DFT results

r²SCAN+D3(BJ) gives a sheet of BiSbSe3 (+2% uniaxial strain along a shortest lattice vector, other dimensions held) (remark: doubtful) an electron affinity (EA) of 5.17 eV.